First-principles data

Task: estimate the HSE06 hybrid DFT result for Al4ZnP2Se4 (C222).
Answer: calculated energy gap 2.79 eV

Task: estimate the G0W0@r2SCAN result for Dy(IO3)3 (P21/c) (remark: 4f levels left out).
Answer: calculated difference between the direct and fundamental G0W0 band gaps without excitonic effects 0.06 eV

Q: What does r2SCAN meta-GGA give for ZnEu2Ca (P4/mmm)?
A: The cell volume per atom is 34.5 Å3/atom.

Q: What does r2SCAN+rVV10 give for SnCdAg2Se2S2 (Pc)?
A: The cell volume per atom is 25.8 Å3/atom.

Q: What does r2SCAN meta-GGA give for a Zn2MgRb2Si2H10(010) slab (P-1) (remark: perhaps lowered by a distortion)?
A: The specific surface energy is 0.20 J/m2.

Q: What does r2SCAN meta-GGA give for Ga2Sc6N (Fm-3m)?
A: The enthalpy of formation is -0.83 eV per atom.

Q: What does r2SCAN meta-GGA give for Pt23OsCo24 (Cm)?
A: The magnetisation μ0M is 1.05 T, the modulus of the electron spin polarization P(EF) is 45 % and the energy advantage of parallel spin alignment over the best alternative arrangement is 14 meV per magnetic atom.

Q: What does r2SCAN meta-GGA give for platinum silicide (I4/mmm)?
A: The net magnetic moment μ is 0.00 μB/atom.

Task: estimate the r2SCAN meta-GGA result for FeThB4 (Pbam).
Answer: net magnetic moment μ 0.33 μB/atom

Q: What does r2SCAN+rVV10 give for MoSeCl (P-1)?
A: The net magnetic moment μ is 0.00 μB/atom.

Task: estimate the the study of a defect (r2SCAN, against HSE06's band edges) result for H_{i} in kesterite-type copper zinc silicon sulfide.
Answer: defect formation energy (DFE) with EF at the center of the band gap, under defect-favoring growth conditions 2.06 eV

Q: What does r2SCAN+rVV10 give for Pd8Au7In3 (Cmmm)?
A: The mass density is 14.46 g cm⁻³, the energy relative to the most stable decomposition products is 5 meV atom⁻¹, the cohesive energy (E_coh) is 4.22 eV per atom and the N(EF) is 0.23 per eV per atom.